DFT results

Q: What does r²SCAN give for CoPTb in P6₃/mmc (NM calculation)?
A: The atomic volume is 16.8 Å³ per atom.

Task: estimate the r²SCAN+rVV10 result for Cs2CuNbTe4 in Fddd.
Answer: atomic volume 38.7 Å³ per atom

Q: What does r²SCAN give for Ta4Mo3C8 in I4/mmm?
A: The atomic volume is 11.2 Å³ per atom.

Task: estimate the r²SCAN result for FLi₃Te in Pm-3m.
Answer: atomic volume 14.8 Å³ per atom

Task: estimate the r²SCAN result for Hf₃Mg₄N₈Sc in R-3m.
Answer: atomic volume 11.1 Å³ per atom

Task: estimate the HSE result for Li₁₆O₉ in I4/mmm.
Answer: atomic volume 8.3 Å³ per atom

Task: estimate the r²SCAN result for Si₄Sm₃Sr in Cmcm.
Answer: atomic volume 24.1 Å³ per atom

Q: What does r²SCAN give for AlCoTa₂W₆ in P4/mmm?
A: The atomic volume is 15.7 Å³ per atom.

Q: What does r²SCAN give for I₃InMg in Pnma?
A: The atomic volume is 37.1 Å³ per atom.

Task: estimate the r²SCAN result for Ni₄RhTaTe₂ in I4/mmm.
Answer: atomic volume 17.6 Å³ per atom

Task: estimate the r²SCAN result for Tc3Si in Fm-3m.
Answer: atomic volume 13.8 Å³ per atom

Q: What does r²SCAN+rVV10 give for AgBa₄SbTe₂ in P4/mmm?
A: The atomic volume is 42.7 Å³ per atom.